Simulation summary

HSE03 gives the (010) surface plane of orthorhombic WCrO₄ (Cmmm, orthorhombic) (10.0 Å thick film) (remark: not the ground state) a calculated band gap E_g of 0.00 eV.
BLYP+D3 predicts that Zn replacing Al (Zn_Al) (site 2 of 5) in monoclinic In₃Al₅PAs₇ (Cm, monoclinic) (substitution level 1/15) (remark: doubtful: it includes the strain energy of another functional's geometry) has a substitution energy E_sub of 1.11 eV.
PET-OMat-S (machine-learned potential) gives Fe replacing vanadium (Fe_V) in triclinic Hf₂VTe₆ (P-1, triclinic) (substitution level 1/4) (remark: doubtful: it includes the strain energy of another functional's geometry) a substitution energy E_sub of 1.05 eV.
HISS predicts that the (10-11) surface plane of trigonal Eu₂O₂S (P-3m1, trigonal) (5.9 Å thick film) has an ionization potential (IP) of 2.38 eV.
HISS predicts that Lu substituting for Nb in Nb3Ir (Pm-3n) (4.17% Lu) has a density of states within about 0.4 eV of the Fermi energy of 0.377 states/eV per atom.
BEEF-vdW predicts that trigonal NiAuIn₂ (P-3m1, trigonal) has a density of states within about 0.2 eV of the Fermi energy of 0.421 states/eV per atom and a ⟨v_F⟩ of 8.660 10⁵ m/s.
HSE12+SOC predicts that tetragonal MgZrSb (P4/nmm, tetragonal) has a density of states within about 0.2 eV of the Fermi energy of 0.193 states/eV per atom.
HSE gives Hf replacing Ta (Hf_Ta) in trigonal TaWGe (P31m, trigonal) (substitution level 1/9) a density of states within about 0.4 eV of the Fermi energy of 0.322 states/eV per atom.
HISS predicts that the (10-10) surface plane of hexagonal Nb₂CoNi₃ (P6₃/mmc, hexagonal) (4.1 Å thick film) has a density of states within about 0.2 eV of the Fermi energy of 0.384 states/eV per atom, a spin polarization around the Fermi energy of 9.80 % and a maximum spin magnetic moment on a single atom of 2.191 μ_B.
GGA-PBEsol gives a neutral Zr-on-Ni antisite in ZrNiGe2 (P4/nmm) (32-atom cell, from the pure elements) a defect formation enthalpy ΔH_f of 1.06 eV.
HSE predicts that rhombohedral LiAgPbMnCl₆ (R3, rhombohedral) has a ρ of 3.819 g cm⁻³, a mean nearest-neighbor separation of 2.581 Å, a length of lattice vector a of 6.669 Å, a cell parameter along the c axis of 19.97 Å, an average bond length from Ag to its 6 closest atoms of 2.883 Å and an average bond length from Li to its 6 closest atoms of 2.613 Å.
r²SCAN50 gives tetragonal AgAlSnTe₄ (I-4, tetragonal) a calculated widest band gap in the vicinity of the Fermi level of 3.370 eV and a calculated gap between the highest occupied and lowest unoccupied levels of 3.370 eV.
GGA-PBEsol gives a film, in (110) orientation, of KNa₂Sb (approximately 8 Å thick, with In on the outermost Na sites) a mean nearest-neighbor separation of 3.317 Å, a vertical distance between the top and bottom atoms of 7.459 Å and a minimum distance d_min from a substitution site to any atom in the rest of the slab of 3.300 Å.
r²SCAN+SOC predicts that Ge replacing Sn (Ge_Sn) in tetragonal SrAuZn₂Sn (I4mm, tetragonal) (with 20% germanium) has a density of states within about 0.4 eV of the Fermi energy of 0.328 states/eV per atom.
r²SCAN-L predicts that tetragonal Sc₂RuZn₂ (I4/mmm, tetragonal) has a density of states within about 0.4 eV of the Fermi energy of 0.386 states/eV per atom.
r²SCAN+D4+SOC predicts that the (110) surface plane of cubic RaF₂ (Fm-3m, cubic) (4.5 Å thick film) has a calculated direct gap E_g,dir of 6.071 eV.
GGA-PBEsol predicts that the (100) surface plane of tetragonal CaMnSb₂ (P4/nmm, tetragonal) (4.3 Å thick film) (remark: not the ground state) has a mean nearest-neighbor separation of 2.788 Å, a slab thickness d between the centres of the outermost atoms of 3.800 Å and a min. internuclear distance of 2.575 Å.
GAM predicts that a neutral Y vacancy in YHfNi2Al4 (Amm2) (32-atom cell, from the pure elements) (remark: doubtful: it includes the strain energy of another functional's geometry) has a defect formation enthalpy ΔH_f of 5.07 eV.
mTASK gives the (11-20) surface of MgCu2Se2 (R-3m) (15.7 Å film) an electron affinity χ of 2.98 eV.
GGA-PBEsol gives the (101) surface of Y3RuAu2 (P4/mmm) (9.9 Å film) a vacuum work function of 3.30 eV.
PET-OMAD-S (machine-learned potential) predicts that alpha-WO₃ (P4/nmm, tetragonal) has a stiffness matrix element C44 of 57.96 GPa, an isotropic Poisson ratio (VRH) of 0.269, a longitudinal acoustic velocity (polycrystalline average) of 6.567 km s⁻¹, a shear sound speed (polycrystalline) of 3.692 km s⁻¹ and a Debye temperature from elastic constants of 508.6 K. In the lab, WO3 (phase not stated) shows a Debye temperature of 380 K (1 to 55 K, calorimetric, heat capacity).
PBEsol+DMFT predicts that Bi replacing Ta (Bi_Ta) in L21 TaCo₂Al (substitution level 1/8) has a largest screened d-shell local moment in the paramagnetic phase of 0.541 μ_B and a maximum short-time (τ = 0) d-shell moment of 1.469 μ_B.
DFT-LDA predicts that ZrNi2In5 (I4/mmm) has a density of states within about 0.2 eV of the Fermi energy of 0.372 states/eV per atom.
HSE gives the (0001) surface plane of rhombohedral Ru (R-3m, rhombohedral) (4.3 Å thick film) a density of states within about 0.2 eV of the Fermi energy of 0.820 states/eV per atom.
r²SCAN predicts that monoclinic PtNiCu₂Al₆ (Cm, monoclinic) has a volume per atom of 14.7 A^3/atom.
PET-MAD-S 1.6 (machine-learned potential) gives monoclinic In₄AlN₅ (Cm, monoclinic) an isotropic shear modulus μ (Hill approximation) of 66.25 GPa, a Young's modulus E in the Hill approximation of 173.1 GPa, an isotropic Poisson ratio (VRH) of 0.306, a theoretical Vickers hardness (H_v, empirical model) of 10.00 GPa, a longitudinal acoustic velocity (polycrystalline average) of 6.081 km s⁻¹ and a shear sound speed (polycrystalline) of 3.214 km s⁻¹.
HSE predicts that a neutral Sb vacancy in Ag3SbSe3 (R-3) (28-atom cell) has a calculated widest band gap in the vicinity of the Fermi level of 0.835 eV and a calculated gap between the highest occupied and lowest unoccupied levels of 0.000 eV.
r²SCAN predicts that a neutral Tl vacancy (site 2 of 2) in CsRbTl2I4 (P2/m) (32-atom cell, from the pure elements) has a defect formation enthalpy ΔH_f of 2.42 eV.
r²SCAN predicts that a neutral P vacancy in BaZn3P3 (Pm-3n) (28-atom cell) has a density of states within about 0.4 eV of the Fermi energy of 0.210 states/eV per atom.
HSE gives tetragonal TiV₂Sn (P4₂/mmc, tetragonal) (remark: doubtful: the cells may differ in a second way, such as a distortion that only some of them made, so their differences needn't come from the stated change) a density of states within about 0.4 eV of the Fermi energy of 0.770 states/eV per atom.
HSEsol gives Y2RuFe3 (P63/mmc) a calculated band gap E_g of 0.00 eV.
r²SCAN gives the (11-20) surface plane of trigonal TlCoBiCl₆ (P312, trigonal) (6.7 Å thick film) an E_surf of 0.07 J m⁻².